According to r²SCAN+rVV10, a rearranged, otherwise clean β-Si3N4(0001) slab with HF adsorbed at an areal density of 9.3 nm⁻² (1.50 nm² cell) (remark: a rebuilt layer, which a real surface needn't reach; from a provisional projection) has a F-Si ICOHP (avg.), added F attached to 1 Si of -8.75 eV and an ICOBI bond index of the F–Si bonds, averaged over added F with Si coordination number 1 of 0.64. At the r²SCAN+rVV10 level, F-exchanged Si(100)-(2×1):Br (one Br per dimer atom) with 0.8 Br per nm² converted to F (1.18 nm² cell) (remark: from a provisional projection) shows a F-Si ICOHP (avg.), added F attached to 1 Si of -8.15 eV and an ICOBI bond index of the F–Si bonds, averaged over added F with Si coordination number 1 of 0.67. At the r²SCAN+rVV10 level, initially bare 4H-SiC(11-20) after adsorption of 1.9 F per nm² (1.07 nm² cell) (remark: from a provisional projection) shows a F-Si ICOHP (avg.), added F attached to 1 Si of -8.75 eV and an ICOBI bond index of the F–Si bonds, averaged over added F with Si coordination number 1 of 0.66.